Relaxed structures from a DFT study of interstitial C near the interface of SiO2 on the polar faces of 4H-SiC (model 3)

They can include metastable forms and reference structures, such as a clean host or a free molecule. Learned potentials proposed many of the starting structures, and made any amorphous part.

A periodic cell (C92H8O62Si119, charge +4), relaxed in r2SCAN:
281
Lattice="11.0972 0 0 -0.4268 11.089 0 -0.2774 0.1456 26.3739" pbc="T T T"
C 8.034 0.794 0.646
C 4.129 4.497 0.587
C 3.278 7.479 0.574
C 0.33 8.181 0.646
C 0.036 0.077 0.733
C 5.023 1.522 0.67
C 1.97 2.188 0.729
C 10.134 3.022 0.703
C 7.132 3.762 0.655
C 1.169 5.227 0.718
C 6.32 6.706 0.736
C 5.518 9.643 0.656
C 9.293 5.965 0.762
C 8.543 8.965 0.765
C 2.38 10.408 0.793
Si 3.726 2.759 1.216
Si 9.751 1.29 1.262
Si 6.734 2.029 1.285
Si 0.729 3.488 1.319
Si 8.833 4.228 1.302
Si 5.852 4.977 1.284
Si 2.888 5.728 1.256
Si 8.024 7.196 1.327
Si 5.037 7.94 1.288
Si 7.177 10.199 1.341
Si 4.205 10.885 1.256
Si -0.135 6.332 1.385
Si 2.155 8.673 1.41
Si 10.152 9.566 1.45
Si 1.622 0.565 1.606
C 3.727 2.76 3.147
C 9.731 1.281 3.185
C 6.728 2.02 3.178
C 0.752 3.499 3.209
C 8.857 4.237 3.196
C 5.864 4.979 3.177
C 2.891 5.727 3.163
C -0.089 6.472 3.224
C 8.021 7.216 3.208
C 5.017 7.938 3.182
C 2.036 8.66 3.246
C 7.176 10.159 3.214
C 4.166 10.883 3.171
C 10.189 9.425 3.273
C 1.619 0.545 3.391
Si 6.304 0.299 3.827
Si 8.434 2.511 3.825
Si 5.441 3.255 3.805
Si 2.467 3.996 3.817
Si 10.563 4.721 3.849
Si 7.575 5.472 3.824
Si 4.593 6.21 3.821
Si 6.729 8.431 3.836
Si 3.351 1.052 3.872
Si 0.312 1.796 3.896
Si 1.627 6.929 3.866
Si 9.716 7.693 3.87
Si 3.766 9.17 3.854
Si 0.779 9.901 3.943
Si 8.868 10.67 3.869
C 6.305 0.289 5.722
C 8.441 2.511 5.723
C 5.447 3.253 5.706
C 2.467 3.997 5.72
C 10.578 4.741 5.738
C 7.582 5.475 5.72
C 4.591 6.213 5.717
C 6.727 8.425 5.729
C 3.743 9.169 5.742
C 3.334 1.042 5.758
C 0.326 1.787 5.774
C 1.616 6.948 5.75
C 9.726 7.694 5.754
C 0.767 9.899 5.807
C 8.875 10.645 5.754
Si 6.727 2.018 6.339
Si 8.867 4.242 6.347
Si 5.872 4.979 6.34
Si 1.618 0.554 6.4
Si 9.718 1.286 6.377
Si 3.749 2.77 6.361
Si 0.765 3.512 6.377
Si 2.896 5.715 6.369
Si -0.089 6.463 6.383
Si 8.012 7.196 6.361
Si 5.021 7.929 6.363
Si 2.047 8.665 6.405
Si 10.149 9.413 6.407
Si 7.159 10.144 6.362
Si 4.177 10.891 6.373
C 6.723 2.016 8.223
C 3.737 2.771 8.244
C 8.876 4.247 8.23
C 5.866 4.984 8.229
C 8.018 7.201 8.245
C 1.608 0.553 8.292
C 9.719 1.278 8.253
C 0.765 3.513 8.268
C 2.886 5.722 8.26
C -0.086 6.474 8.272
C 5.013 7.93 8.252
C 2.039 8.672 8.292
C 10.149 9.417 8.297
C 7.16 10.137 8.251
C 4.166 10.888 8.256
Si 7.162 3.747 8.832
Si 10.996 0.053 8.933
Si 8.013 0.776 8.862
Si 5.009 1.529 8.87
Si 2.047 2.279 8.921
Si 10.153 2.999 8.876
Si 4.16 4.483 8.889
Si 1.188 5.235 8.915
Si 9.308 5.976 8.883
Si 6.315 6.707 8.869
Si 3.313 7.432 8.924
Si 0.337 8.191 8.949
Si 8.45 8.911 8.923
Si 5.45 9.65 8.884
Si 2.464 10.397 8.918
C 8 0.768 10.734
C 7.159 3.756 10.695
C 6.318 6.717 10.746
C 10.982 0.065 10.841
C 4.99 1.536 10.754
C 2.043 2.291 10.827
C 10.147 2.992 10.755
C 4.143 4.492 10.781
C 1.174 5.244 10.813
C 9.319 5.986 10.768
C 3.295 7.434 10.832
C 8.456 8.905 10.835
C 5.439 9.649 10.768
C 2.452 10.409 10.809
C 0.335 8.212 10.867
Si 6.714 2.03 11.294
Si 8.869 4.255 11.323
Si 5.866 4.993 11.32
Si 9.656 1.299 11.444
Si 0.732 3.525 11.429
Si 5.014 7.923 11.407
Si 7.144 10.142 11.403
Si 4.163 10.897 11.405
Si 1.599 0.567 11.457
Si 3.755 2.787 11.486
Si 2.866 5.709 11.494
Si -0.091 6.486 11.485
Si 8.015 7.165 11.455
Si 2.044 8.705 11.509
Si 10.143 9.443 11.536
C 6.718 1.997 13.1
C 8.909 4.251 13.138
C 5.861 4.987 13.131
C 1.606 0.594 13.331
C 0.708 3.522 13.299
C 5.028 7.877 13.272
C 7.14 10.105 13.269
C 4.191 10.884 13.279
C 9.612 1.297 13.359
C 2.865 5.676 13.441
C -0.058 6.491 13.398
C 8.034 7.106 13.376
C 2.083 8.728 13.43
C 3.797 2.784 13.454
C 10.157 9.464 13.487
Si 6.316 0.337 13.798
Si 3.355 1.03 13.946
Si 0.233 1.806 13.874
Si 8.267 2.671 13.896
Si 5.643 3.308 13.919
Si 10.506 4.769 13.922
Si 7.528 5.271 13.917
Si 4.627 6.143 13.897
Si 6.731 8.355 13.877
Si 3.851 9.169 13.992
Si 8.768 10.665 14.031
Si 2.382 3.924 14.074
Si 1.655 7.011 14.067
Si 9.713 7.693 14.052
Si 0.805 10.004 14.099
C 7.154 3.743 15.132
O 6.451 0.562 15.4
O 0.08 1.881 15.476
O 10.169 4.816 15.53
O 4.858 5.928 15.492
H 9.697 7.661 15.531
O 6.692 8.244 15.492
O 3.425 0.844 15.556
O 4.229 9.156 15.605
O 8.449 10.672 15.649
O 2.044 3.638 15.686
O 1.805 7.228 15.683
O 1.016 10.254 15.728
H 7.157 3.736 16.218
Si 5.538 8.744 16.529
Si 7.104 11.106 16.486
Si 2.405 0.171 16.628
Si 1.007 2.655 16.557
Si 10.489 4.892 17.126
Si 4.698 6.034 17.102
Si 1.864 6.761 17.246
O 6.291 9.953 17.297
O 1.705 1.451 17.353
O 7.91 1.219 17.464
O 0.001 3.448 17.534
O 3.157 5.842 17.482
O 0.558 5.91 17.45
O 5.178 7.53 17.522
O 5.514 4.859 17.813
O 2.736 10.527 17.828
O 9.301 5.5 18.037
O 1.842 7.845 18.437
Si 7.608 1.674 18.968
O 7.044 3.183 19.019
Si 5.728 4.098 19.227
O 10.508 7.653 19.423
Si 2.588 10.531 19.448
Si 9.62 6.279 19.457
O 4.47 3.169 19.639
O 6.551 0.672 19.694
Si 0.905 8.226 19.721
O 9.012 1.619 19.772
O 1.159 9.832 19.843
O 3.837 9.61 19.936
O 8.18 6.685 20.038
O 3.077 0.934 20.081
O 5.984 5.212 20.366
O 10.43 5.178 20.352
O 5.874 7.867 20.517
Si 3.866 2.172 20.775
Si 6.768 6.555 20.796
Si 4.784 8.935 21.053
O 1.35 7.625 21.179
Si 6.298 0.591 21.306
Si 9.063 1.704 21.373
O 5.055 1.544 21.685
O 2.943 3.034 21.783
O 9.405 3.198 21.838
Si 10.365 4.491 21.808
O 5.593 10.153 21.777
O 10.161 0.686 21.989
O 7.637 1.204 21.995
O 2.806 5.693 22.102
O 3.821 8.131 22.076
Si 2.478 7.267 22.271
O 0.698 4.132 22.444
O 7.105 6.407 22.388
Si 2.297 4.243 22.614
O 9.664 5.563 22.782
O 8.76 9.635 23.234
Si 8.27 5.997 23.409
Si 9.501 11.07 23.399
O 2.017 7.59 23.862
O -0.128 10.992 24.099
O 2.691 4.202 24.217
O 8.7 7.279 24.301
Si 8.07 8.731 24.376
O 9.057 0.806 24.48
O 7.777 4.947 24.517
O 6.473 8.63 24.537
O 7.185 2.45 24.638
O 5.281 4.115 24.596
H 0.084 8.482 24.69
O 3.962 9.128 24.688
O 5.965 11.121 24.657
O 4.112 6.409 24.762
Si 3.199 7.727 25.009
Si 3.922 4.817 25.078
Si 7.606 1.007 25.153
Si 6.768 3.889 25.163
Si 5.394 9.691 25.163
Si 0.799 0.415 25.526
O 1.394 1.953 25.689
C 0.029 8.481 25.766
O 8.608 9.392 25.773
O 1.697 10.503 25.778
H 4.756 1.659 25.944
H 9.881 3.186 25.977
H 0.827 5.358 25.993
H 9.054 6.113 26.046
H 6.061 6.853 26.014

A periodic cell (C92H8O62Si119, charge +1, net moment 1 μB), relaxed in r2SCAN:
281
Lattice="11.0972 0 0 -0.4268 11.089 0 -0.2774 0.1456 26.3739" pbc="T T T"
C 4.141 4.526 0.612
C 3.322 7.515 0.579
C 0.066 0.095 0.726
C 8.057 0.844 0.662
C 5.048 1.571 0.715
C 10.158 3.054 0.728
C 7.157 3.813 0.686
C 1.182 5.258 0.74
C 5.546 9.701 0.677
C 1.984 2.223 0.755
C 9.32 5.998 0.796
C 6.335 6.75 0.769
C 0.38 8.203 0.792
C 2.448 10.444 0.834
C 8.478 8.946 0.869
Si 9.796 1.313 1.278
Si 6.752 2.077 1.324
Si 3.738 2.79 1.256
Si 0.753 3.537 1.343
Si 8.873 4.269 1.339
Si 5.859 5.014 1.318
Si 2.894 5.772 1.269
Si 5.042 7.986 1.302
Si 4.214 10.934 1.303
Si -0.074 6.482 1.372
Si 8.029 7.16 1.424
Si 2.082 8.686 1.375
Si 10.332 9.506 1.408
Si 7.185 10.263 1.383
Si 1.662 0.583 1.618
C 9.753 1.303 3.196
C 6.748 2.051 3.206
C 3.739 2.788 3.176
C 0.769 3.526 3.231
C 8.875 4.26 3.225
C 5.876 5.006 3.203
C 2.906 5.759 3.179
C -0.077 6.483 3.25
C 5.032 7.973 3.196
C 7.187 10.194 3.238
C 4.189 10.917 3.207
C 8.03 7.219 3.27
C 2.066 8.692 3.257
C 10.182 9.445 3.261
C 1.633 0.567 3.404
Si 8.46 2.533 3.85
Si 5.452 3.281 3.835
Si 2.479 4.029 3.84
Si 4.602 6.243 3.841
Si 6.319 0.328 3.862
Si 3.362 1.075 3.898
Si 0.333 1.82 3.913
Si 10.587 4.759 3.873
Si 7.59 5.481 3.87
Si 1.633 6.968 3.878
Si 9.746 7.707 3.892
Si 6.739 8.457 3.864
Si 3.766 9.196 3.873
Si 0.793 9.91 3.943
Si 8.896 10.685 3.879
C 6.321 0.313 5.747
C 8.457 2.528 5.741
C 5.461 3.273 5.728
C 2.481 4.02 5.738
C 4.607 6.237 5.733
C 6.741 8.448 5.748
C 3.346 1.063 5.777
C 0.34 1.806 5.787
C 10.591 4.758 5.76
C 7.595 5.487 5.752
C 1.631 6.97 5.765
C 9.74 7.715 5.772
C 3.759 9.193 5.761
C 0.776 9.918 5.811
C 8.89 10.665 5.763
Si 1.628 0.571 6.416
Si 9.734 1.301 6.396
Si 6.743 2.04 6.365
Si 3.759 2.791 6.383
Si 0.777 3.531 6.398
Si 8.885 4.257 6.375
Si 5.882 5 6.367
Si 2.907 5.739 6.387
Si -0.074 6.482 6.401
Si 8.027 7.217 6.381
Si 5.032 7.955 6.384
Si 2.059 8.687 6.418
Si 10.162 9.432 6.424
Si 7.176 10.167 6.383
Si 4.19 10.912 6.396
C 6.739 2.03 8.241
C 8.891 4.258 8.249
C 5.88 4.996 8.245
C 1.623 0.565 8.304
C 9.736 1.291 8.267
C 3.751 2.783 8.26
C 0.779 3.524 8.281
C 2.9 5.737 8.272
C -0.072 6.488 8.284
C 8.033 7.215 8.257
C 5.029 7.947 8.265
C 2.052 8.689 8.302
C 10.164 9.432 8.309
C 7.177 10.154 8.264
C 4.181 10.905 8.272
Si -0.089 0.069 8.947
Si 8.028 0.794 8.879
Si 5.022 1.548 8.889
Si 2.058 2.293 8.934
Si 10.165 3.012 8.891
Si 7.174 3.762 8.85
Si 4.169 4.5 8.901
Si 1.196 5.249 8.923
Si 9.318 5.989 8.893
Si 6.326 6.723 8.879
Si 3.323 7.451 8.931
Si 8.462 8.927 8.933
Si 5.464 9.671 8.895
Si 2.476 10.414 8.931
Si 0.348 8.207 8.959
C 8.02 0.777 10.748
C 7.177 3.758 10.71
C 5.01 1.541 10.771
C 2.06 2.295 10.84
C 10.164 2.997 10.767
C 4.159 4.496 10.789
C 1.186 5.247 10.816
C 9.334 5.989 10.773
C 6.334 6.722 10.75
C 3.313 7.442 10.834
C 8.473 8.913 10.841
C 5.46 9.661 10.774
C 2.471 10.414 10.823
C -0.097 0.072 10.855
C 0.353 8.216 10.877
Si 6.738 2.026 11.306
Si 8.896 4.252 11.324
Si 5.891 4.991 11.315
Si 9.684 1.298 11.448
Si 0.753 3.522 11.429
Si 8.04 7.165 11.444
Si 5.039 7.931 11.391
Si 7.171 10.144 11.402
Si 4.188 10.896 11.412
Si 1.623 0.567 11.46
Si 3.776 2.786 11.485
Si 2.878 5.71 11.476
Si -0.073 6.483 11.478
Si 2.066 8.704 11.508
Si 10.166 9.444 11.531
C 6.73 1.998 13.117
C 8.921 4.26 13.143
C 5.871 4.993 13.128
C 1.624 0.596 13.342
C 0.723 3.525 13.308
C 5.044 7.894 13.254
C 7.156 10.112 13.274
C 4.206 10.883 13.297
C 9.63 1.304 13.376
C 2.866 5.686 13.42
C -0.052 6.491 13.398
C 8.046 7.115 13.362
C 2.097 8.728 13.443
C 3.808 2.787 13.464
C 10.172 9.465 13.492
Si 6.339 0.331 13.795
Si 4.631 6.154 13.823
Si 6.757 8.35 13.845
Si 3.38 1.027 13.942
Si 0.257 1.802 13.866
Si 8.3 2.661 13.877
Si 5.663 3.31 13.907
Si 10.524 4.763 13.907
Si 7.551 5.274 13.889
Si 1.66 7.004 14.046
Si 9.727 7.688 14.028
Si 3.873 9.155 13.988
Si 8.794 10.66 14.017
Si 2.405 3.925 14.05
Si 0.824 9.999 14.088
C 7.183 3.739 15.118
O 6.454 0.519 15.416
O 4.783 5.992 15.426
O 0.12 1.878 15.48
O 10.211 4.816 15.54
H 9.705 7.653 15.511
O 6.731 8.213 15.467
O 3.449 0.833 15.565
O 4.249 9.086 15.624
O 2.077 3.653 15.688
O 1.771 7.208 15.685
O 1.029 10.248 15.736
O 8.469 10.647 15.651
H 7.188 3.731 16.202
Si 1.052 2.658 16.541
Si 5.576 8.658 16.511
Si 7.113 11.043 16.472
Si 2.419 0.166 16.621
Si 4.666 5.965 17.015
Si 10.518 4.874 17.126
Si 1.843 6.777 17.244
O 6.313 9.877 17.297
O 1.742 1.457 17.36
O 7.915 1.14 17.487
O 0.052 3.442 17.543
O 5.318 4.562 17.479
O 0.55 5.917 17.509
O 3.149 5.89 17.514
O 5.285 7.403 17.506
O 2.726 10.514 17.845
O 9.325 5.43 18.08
O 1.803 7.851 18.456
Si 7.567 1.657 18.949
O 6.933 3.144 18.946
Si 5.559 3.995 18.97
O 10.46 7.661 19.442
Si 9.58 6.278 19.466
Si 2.594 10.477 19.457
O 4.368 3.082 19.569
O 6.536 0.649 19.709
Si 0.873 8.201 19.749
O 8.953 1.698 19.79
O 5.678 5.364 19.805
O 3.87 9.564 19.925
O 1.163 9.802 19.887
O 8.094 6.659 19.96
O 3.054 0.862 20.143
O 10.372 5.279 20.486
Si 6.649 6.346 20.608
O 5.89 7.773 20.726
Si 3.814 2.144 20.775
Si 4.781 8.896 21.086
O 1.3 7.602 21.216
Si 6.277 0.591 21.315
Si 9.011 1.799 21.389
O 5.037 1.559 21.678
O 2.895 3.041 21.766
O 9.289 3.303 21.846
O 5.586 10.145 21.786
Si 10.306 4.552 21.919
O 6.955 5.402 21.931
O 10.204 0.923 22.034
O 7.617 1.208 22.007
O 2.769 5.695 22.111
O 3.76 8.155 22.085
Si 2.437 7.271 22.32
O 0.654 4.155 22.504
Si 2.27 4.247 22.638
O 7.868 7.407 22.949
O 8.892 9.765 22.936
O 9.554 5.516 22.983
Si 7.973 5.808 23.107
Si 9.566 11.174 23.375
Si 8.028 8.721 23.764
O 2.054 7.589 23.91
O -0.095 11.093 24.103
O 2.704 4.197 24.22
O 8.984 0.658 24.494
O 6.66 9.034 24.53
O 7.515 5.269 24.557
O 6.242 0.286 24.721
O 7.455 2.629 24.659
O 5.257 3.985 24.658
O 4.087 9.091 24.673
O 4.156 6.382 24.754
Si 3.254 7.725 25.045
Si 3.933 4.798 25.11
O 9.022 8.307 25.104
Si 7.595 1.11 25.179
Si 6.775 3.976 25.212
Si 5.406 9.858 25.195
Si 0.877 0.444 25.549
O 1.4 2.015 25.705
O 1.789 10.588 25.778
H 4.766 1.703 25.992
H 9.91 3.231 26.004
H 0.851 5.392 26.015
H 6.119 6.892 26.049
C 8.631 9.172 25.966
H 9.034 6.141 26.078
H 0.146 8.35 26.07

A periodic cell (C92H8O62Si119, charge -1, net moment 1 μB), relaxed in r2SCAN:
281
Lattice="11.0972 0 0 -0.4268 11.089 0 -0.2774 0.1456 26.3739" pbc="T T T"
C 8.029 0.786 0.644
C 4.119 4.487 0.618
C 3.282 7.483 0.561
C 0.021 0.093 0.655
C 5.01 1.536 0.718
C 10.127 3.032 0.732
C 7.127 3.753 0.692
C 1.145 5.226 0.74
C 0.319 8.166 0.736
C 8.408 8.923 0.686
C 5.452 9.687 0.744
C 1.967 2.22 0.815
C 9.272 5.978 0.796
C 6.287 6.699 0.805
C 2.38 10.438 0.782
Si 9.762 1.273 1.239
Si 2.861 5.742 1.248
Si 10.166 9.452 1.23
Si 6.733 2.013 1.297
Si 3.712 2.762 1.277
Si 8.837 4.247 1.321
Si 5.838 4.971 1.319
Si -0.12 6.464 1.343
Si 4.996 7.949 1.313
Si 2.01 8.672 1.305
Si 7.163 10.182 1.347
Si 4.144 10.907 1.297
Si 0.719 3.513 1.359
Si 7.996 7.198 1.375
Si 1.586 0.544 1.577
C 9.714 1.28 3.182
C 6.713 2.014 3.197
C 3.711 2.764 3.195
C 0.728 3.51 3.247
C 8.839 4.237 3.22
C 5.842 4.969 3.211
C 2.87 5.732 3.17
C -0.116 6.463 3.235
C 4.987 7.941 3.209
C 2.02 8.672 3.216
C 10.129 9.423 3.178
C 7.15 10.159 3.227
C 4.136 10.896 3.21
C 7.99 7.199 3.254
C 1.585 0.541 3.381
Si 6.282 0.293 3.836
Si 8.425 2.504 3.826
Si 5.425 3.247 3.829
Si 2.443 4.006 3.831
Si 7.557 5.465 3.846
Si 4.567 6.212 3.83
Si 1.593 6.951 3.843
Si 9.703 7.703 3.845
Si 6.705 8.43 3.845
Si 3.715 9.172 3.848
Si 8.863 10.65 3.834
Si 3.311 1.046 3.881
Si 0.291 1.793 3.89
Si 10.546 4.744 3.858
Si 0.726 9.881 3.882
C 6.283 0.289 5.737
C 8.422 2.507 5.733
C 5.428 3.248 5.73
C 2.446 4.001 5.737
C 7.56 5.467 5.744
C 4.57 6.211 5.732
C 1.595 6.951 5.747
C 6.702 8.425 5.742
C 8.855 10.643 5.744
C 3.304 1.041 5.771
C 0.303 1.786 5.777
C 10.553 4.742 5.756
C 9.704 7.698 5.751
C 3.716 9.17 5.75
C 0.733 9.894 5.779
Si 6.71 2.015 6.348
Si 1.587 0.545 6.387
Si 9.698 1.278 6.371
Si 3.723 2.769 6.367
Si 0.74 3.513 6.379
Si 8.848 4.238 6.357
Si 5.849 4.978 6.352
Si 2.869 5.722 6.37
Si -0.112 6.468 6.376
Si 7.993 7.198 6.358
Si 4.994 7.934 6.365
Si 2.016 8.669 6.39
Si 10.125 9.412 6.394
Si 7.142 10.145 6.359
Si 4.151 10.89 6.374
C 6.707 2.013 8.234
C 8.857 4.242 8.242
C 5.847 4.98 8.241
C 8 7.198 8.249
C 1.586 0.546 8.29
C 9.701 1.274 8.255
C 3.717 2.767 8.252
C 0.745 3.509 8.274
C 2.866 5.722 8.266
C -0.106 6.473 8.275
C 4.994 7.929 8.258
C 2.016 8.672 8.289
C 10.13 9.415 8.294
C 7.144 10.136 8.254
C 4.146 10.887 8.261
Si 7.142 3.748 8.837
Si 10.973 0.051 8.926
Si 7.995 0.776 8.86
Si 4.989 1.531 8.87
Si 2.023 2.276 8.915
Si 10.131 2.997 8.875
Si 4.136 4.485 8.887
Si 1.164 5.236 8.912
Si 9.285 5.974 8.88
Si 6.293 6.708 8.867
Si 3.289 7.436 8.918
Si 0.312 8.193 8.942
Si 8.43 8.911 8.915
Si 5.43 9.653 8.88
Si 2.439 10.397 8.91
C 7.989 0.764 10.735
C 7.149 3.749 10.703
C 6.303 6.71 10.748
C 10.967 0.059 10.842
C 4.979 1.529 10.756
C 2.028 2.283 10.829
C 10.134 2.987 10.758
C 4.131 4.485 10.783
C 1.161 5.238 10.817
C 9.304 5.978 10.771
C 3.283 7.43 10.834
C 8.442 8.9 10.834
C 5.428 9.644 10.768
C 2.436 10.4 10.808
C 0.32 8.206 10.87
Si 6.707 2.016 11.284
Si 8.868 4.242 11.318
Si 5.861 4.98 11.309
Si 1.589 0.554 11.442
Si 9.652 1.288 11.429
Si 0.724 3.512 11.418
Si 8.01 7.154 11.439
Si 5.008 7.913 11.394
Si 7.141 10.132 11.386
Si 4.152 10.883 11.386
Si 3.745 2.774 11.467
Si 2.859 5.698 11.479
Si -0.1 6.474 11.472
Si 2.033 8.693 11.496
Si 10.133 9.434 11.522
C 6.703 1.992 13.095
C 8.897 4.254 13.144
C 5.846 4.982 13.125
C 1.591 0.587 13.328
C 0.695 3.519 13.302
C 5.016 7.877 13.27
C 7.126 10.108 13.259
C 4.168 10.875 13.267
C 9.6 1.3 13.356
C 3.779 2.78 13.447
C 2.858 5.673 13.443
C -0.073 6.488 13.398
C 8.015 7.109 13.369
C 2.067 8.719 13.436
C 10.139 9.464 13.495
Si 6.299 0.324 13.757
Si 6.728 8.352 13.848
Si 3.347 1.023 13.917
Si 0.225 1.795 13.852
Si 8.27 2.651 13.865
Si 5.635 3.296 13.893
Si 10.502 4.762 13.91
Si 7.523 5.262 13.889
Si 4.627 6.132 13.875
Si 2.377 3.911 14.049
Si 1.646 6.992 14.049
Si 9.702 7.684 14.028
Si 3.841 9.155 13.971
Si 8.756 10.667 14.01
Si 0.798 9.993 14.084
C 7.15 3.723 15.113
O 6.373 0.52 15.371
O 3.416 0.857 15.539
O 0.077 1.866 15.465
O 10.206 4.841 15.545
O 4.873 5.918 15.484
H 9.684 7.65 15.511
O 6.695 8.259 15.474
O 4.211 9.128 15.605
O 8.411 10.711 15.64
O 2.04 3.631 15.682
O 1.802 7.183 15.683
O 1.026 10.243 15.73
H 7.155 3.71 16.198
Si 7.045 11.119 16.447
Si 1.003 2.644 16.534
Si 5.537 8.736 16.505
Si 2.414 0.173 16.609
Si 10.529 4.896 17.135
Si 4.752 6.009 17.089
Si 1.912 6.741 17.241
O 1.699 1.444 17.346
O 6.274 9.95 17.288
O 7.753 1.274 17.407
O -0.002 3.428 17.528
O 3.213 5.831 17.495
O 0.634 5.859 17.511
O 5.225 7.51 17.511
O 5.581 4.834 17.808
O 2.781 10.57 17.816
O 9.37 5.518 18.083
O 1.9 7.856 18.408
Si 7.594 1.622 18.962
O 7.154 3.184 19.109
Si 5.831 4.12 19.249
O 10.597 7.676 19.42
Si 2.67 10.563 19.438
Si 9.69 6.318 19.498
O 9.017 1.261 19.626
O 6.459 0.72 19.698
O 4.557 3.221 19.689
Si 0.998 8.242 19.72
O 1.245 9.853 19.829
O 3.906 9.623 19.902
O 8.253 6.765 20.048
O 3.189 0.96 20.091
O 6.073 5.294 20.324
O 10.46 5.26 20.455
O 5.965 7.954 20.487
Si 3.927 2.219 20.817
Si 6.839 6.638 20.806
Si 4.856 8.99 21.05
Si 9.276 1.366 21.229
O 1.458 7.635 21.158
Si 6.357 0.665 21.337
O 10.018 2.781 21.367
Si 10.391 4.276 21.743
O 5.127 1.642 21.752
O 2.908 3.059 21.75
O 5.595 10.234 21.785
O 10.201 0.252 21.873
O 7.758 1.276 21.887
O 3.908 8.132 22.03
O 2.891 5.69 22.07
Si 2.57 7.268 22.279
O 7.11 6.462 22.392
O 0.701 4.311 22.531
Si 2.313 4.281 22.632
O 9.165 4.75 22.662
O 8.529 9.517 22.956
Si 8.251 5.853 23.357
Si 9.693 10.78 23.437
O 2.14 7.56 23.848
O 0.351 0.658 23.942
O 9.257 7.01 23.854
O 2.73 4.194 24.207
Si 9.059 8.589 24.156
O 10.423 9.458 24.335
O 9.028 0.505 24.429
O 7.562 5.155 24.633
O 7.416 2.489 24.659
O 5.267 3.924 24.658
O 4.146 9.01 24.656
O 5.919 11.15 24.692
O 4.187 6.329 24.775
Si 3.286 7.673 25.035
Si 7.672 0.951 25.125
Si 3.957 4.75 25.121
O 6.667 8.652 25.084
Si 6.788 3.859 25.214
Si 5.439 9.72 25.303
Si 0.847 0.585 25.444
C 7.955 8.811 25.602
O 1.75 10.684 25.722
O 1.423 2.122 25.769
H 4.717 1.662 25.993
H 9.899 3.213 26.007
H 0.814 5.343 26.015
H 0.099 8.304 26.014
H 8.997 6.147 26.078
H 6.054 6.834 26.088
